Computed values

When tantalum disilicide (P6222, no. 180) is calculated with RPBE on rescaled r2SCAN geometries (remark: not checked against measurements), the bulk Sharvin conductance per unit area in the [0001] direction at 300 K is 0.333 ×10¹⁵ S/m².
When a Ga vacancy with added H near the interface of Si3N4 on the polar faces of Al0.25Ga0.75N (3.2 Å into the Al0.25Ga0.75N from interface 1, the metal face, (0001), of Al0.25Ga0.75N against Si3N4) is calculated with HSE (remark: one site in one model; the defect moves or rebonds away from this site), the net spin magnetic moment in charge state +4 is 0.00 μ_B, the nearest-neighbour distance of the H atom (H–N), q = +4 is 1.016 Å and the Q(H) from IAO analysis, charge state +4 is 0.28 e.
We ran r2SCAN ΔSCF on r2SCAN+rVV10 geometries on a surface O atom (bonded to 2 La, and to Ta of the adsorbate; level with the adsorbate-free surface's top heavy atom) beside the adsorbed product of the step O-Ta(NMe2)4* + H2O → O-Ta(NMe2)3(OH)* + HNMe2 (earlier: Ta(NMe2)5 binds at O-H and loses NMe2 as HNMe2) on hydroxylated hexagonal La2O3(0001), with 10.0 OH per nm² (coverage 0.83 per nm²) (remark: its lab check passed, but had no case like this; one of several forms of this termination; the surface is metastable, as it has a lower form; the substrate's O line converged slowly; the product may have lower forms) and found that its initial-state contribution to the O 1s core-level shift relative to the substrate peak is 0.54 eV.
We ran r²SCAN on a silicon vacancy close to the Si(111)/Si3N4 interface (d = 4.6 Å into Si from interface 1, 4 bonded Si neighbours) (remark: one site in one model; a nearby site is lower; a lower state of another sort isn't counted; not converged with the cell's size; the same calculation in HSE06 missed its lab check) and found that its effective correlation energy U for defect charge q = -1 is 0.49 eV and its effective correlation energy U for defect charge q = -2 is 0.32 eV.
We ran GGA-PBEsol on Mn diffusion in bulk bcc Mo (remark: the same calculation in r2SCAN missed its lab check) and found that its migration energy of the substitutional manganese–molybdenum vacancy complex is 1.07 eV.
When subsurface interstitial N under the Si-terminated MnP-type RhSi(011) surface (b < a < c, N adlayer at 10.1 nm⁻² (8/cell), most weakly held adatom, most stable subsurface site (≤ 2.15 Å), coadsorbed atoms left on the surface) is calculated with rev-vdW-DF2 (remark: a whole plane shifted sideways, so it may depend on the slab's size; in this small cell a structure with slid planes lies lower), the frozen-host frequency of the lowest-lying of the three vibrational modes of the nitrogen atom is 399 cm-1, the intermediate frequency among the three frozen-host vibrational modes of the nitrogen atom is 585 cm-1 and the highest of the three vibrational frequencies of N (host atoms fixed) is 774 cm-1.
We ran LAK on r2SCAN geometries on a Ga atom (bonded to 5 O and 1 H; to 5 O without the defect; 1.95 Å from the defect) at interstitial H (charge -1; as H on metal; nearest metals Ga at 1.6 Å, Ga at 2.0 Å, Ga at 2.9 Å, Ga at 3.0 Å and In at 3.1 Å) in amorphous InGaO_x (In/Ga = 1/2) (remark: such values missed their lab check; a learned potential made the glass; usually not the lowest form at this charge) and found that its C_Q(⁷¹Ga) is -18.3 MHz.
We ran r2SCAN ΔSCF on r2SCAN+rVV10 geometries on a surface W atom (bonded to 10 W, and to C of the adsorbate; level with the adsorbate-free surface's top heavy atom; one of 3 alike) beside reacted CF2 (split into CF (on W) and F (on W)) on adsorbate-free W (110) facet (adsorbate coverage of 0.88 per nm²) (remark: its lab check passed, but had no case like this; other products may be lower) and found that its BE(W 4f7/2) relative to the Fermi edge with single-line experimental calibration is 31.18 eV, its ΔE_B(W 4f7/2) relative to the substrate line is -0.21 eV, its initial-state contribution to the W 4f7/2 core-level shift relative to the substrate peak is -0.12 eV and its W 4f7/2 XPS shift due to final-state effects, measured from the substrate's own peak is -0.09 eV.